DFT results

We ran r²SCAN+rVV10 on AlInSb₂ (R3m) and found that its elastic stiffness constant C11 is 91.4 GPa, its elastic stiffness constant C12 is 33.1 GPa, its elastic stiffness constant C13 is 28.3 GPa, its elastic stiffness constant C33 is 98.4 GPa, its elastic stiffness constant C44 is 23.7 GPa and its elastic stiffness constant C14 is -7.8 GPa.
We ran r2SCAN meta-GGA on MnFeZnGa (I-4m2) and found that its magnetisation μ_0M is 1.20 T and its spin polarization ratio at the Fermi level is -28 %.
We ran r2SCAN meta-GGA on Al₄CrLa (Pmma) and found that its ΔE_f is -0.30 eV per atom.
When Hf3RhO (Cmcm) is calculated with r2SCAN meta-GGA, the imaginary part of the interband dielectric function at 3 eV is 11 and the imaginary part of the interband dielectric function at 5 eV is 9.2.
We ran r2SCAN meta-GGA on C₆Ti₅Zr (C2/m) and found that its Re ε_r at 633 nm wavelength is 6.1 and its imaginary part of the relative permittivity at 633 nm is 17.
When Ag12Zn3Ga (P4/mmm) is calculated with r2SCAN meta-GGA, the average Ag Bader charge is -0.10 e, the average Zn Bader charge is 0.33 e and the average Ga Bader charge is 0.26 e.
When Sc11Ni4Cu9 (Cmmm) is calculated with r2SCAN meta-GGA, the V/N is 16.2 Å3/atom.
We ran r2SCAN meta-GGA on P₃S₄Y₈ (C2/m) and found that its ρλ figure of merit along the worst transport axis is 32.4 ×10⁻¹⁶ Ω m².
When HfRu₆Ta₅ (Cmmm) is calculated with r2SCAN meta-GGA, the unscreened plasma energy of the conduction electrons is 4.40 eV, the smallest principal value of unscreened ħω_p is 3.76 eV, the lowest plasmon energy ħω_pl is 16.77 eV, the opaque-surface solar absorptance α_sol is 42 %, the daylight transmittance of a 10 nm film is 19 % and the hyperbolic bandwidth is 0.00 eV.
When YbO2 (C2/m) is calculated with r2SCAN meta-GGA, the ΔE_f is -2.87 eV per atom.
We ran r²SCAN+rVV10 on Cl₆CuS₂ (P1̄) and found that its ΔE_hull is 28 meV per atom, its atomization energy per atom is 2.47 eV per atom and its mass density is 2.65 g/cc.
We ran r2SCAN meta-GGA on GaPtTm (Pnma) and found that its reflectance dip wavelength is 440 nm and its minimum reflectance of the dip is 40 %.
We ran r²SCAN+rVV10 on C₁₉H₁₈O (C2) and found that its electron band mass is 7.60 m_e.
When Co₄In₅Pt (P4/mmm) is calculated with r2SCAN meta-GGA, the density of electronic states at ε_F is 0.44 per eV per atom.
We ran r2SCAN meta-GGA on BaSc2As2O (P4/mmm) and found that its minimum Sc–O interatomic distance is 2.13 Å, its minimum Sc–As interatomic distance is 2.80 Å and its minimum Ba–As interatomic distance is 3.52 Å.
We ran r2SCAN meta-GGA on Cs2CaP2O6 (R-3m) and found that its principal component of the electric field gradient at the cesium site is 8.22 ×10²¹ V/m², its Cs quadrupolar asymmetry parameter η_Q is 0.00, its magnitude of the Cs quadrupole coupling constant is 0.682 MHz, its highest ν_NQR(Cs) is 0.146 MHz, its principal component of the electric field gradient at the calcium site is 1.95 ×10²¹ V/m² and its Ca quadrupolar asymmetry parameter η_Q is 0.00.